First-principles data

Zn2AuTi3 (space group No. 99) was studied in GGA-PBEsol, where its energy of formation equals -0.26 eV/atom.
V2HfSnS8 (space group No. 10) was studied in r²SCAN+D3(BJ), where its energy of formation equals -1.09 eV/atom.
CdCa2I6 (space group No. 162) was studied in LDA, where its energy of formation equals -1.62 eV/atom.
AuMgP (space group No. 129) was studied in HSE (remark: doubtful: it includes the strain energy of another functional's geometry), where its energy of formation equals -0.26 eV/atom.
Within r²SCAN, CdGe2O5 (space group No. 15) is found to have an energy of formation of -1.70 eV/atom.
LaAgO2 (space group No. 194) was studied in LDA (remark: doubtful: it includes the strain energy of another functional's geometry), where its energy of formation equals -2.23 eV/atom.
Within r²SCAN+SOC, ZrHf3CN3 (space group No. 47) is found to have an energy of formation of -1.75 eV/atom.
RbGdO2 (space group No. 166) was studied in HSE, where its energy of formation equals -2.44 eV/atom.
Al3Pt2Y (space group No. 191) was studied in BLYP, where its energy of formation equals -1.09 eV/atom.
Within BLYP, Y2NiAg (space group Amm2) (remark: doubtful: it includes the strain energy of another functional's geometry) is found to have an energy of formation of -0.42 eV/atom.
Within mBEEF, Cu3BiS4 (space group I-42m) (remark: doubtful: it includes the strain energy of another functional's geometry) is found to have an energy of formation of -0.22 eV/atom.
Au2PdZn (space group P4/mmm) was studied in HSE, where its energy of formation equals -0.25 eV/atom.
Within r²SCAN, ordered LuScS2Br0.5Cl1.5 (space group No. 42) (remark: doubtful: it includes the strain energy of another functional's geometry) is found to have an energy of formation of -2.33 eV/atom.
Al4Cu5Ta (space group No. 123) was studied in r²SCAN, where its energy of formation equals -0.17 eV/atom.
Within r²SCAN, Mg2Ir2P (space group P4/mbm) is found to have an energy of formation of -0.49 eV/atom.
AlHg2AgSe3S (space group No. 8) was studied in AM05 (remark: doubtful: it includes the strain energy of another functional's geometry), where its energy of formation equals -0.39 eV/atom.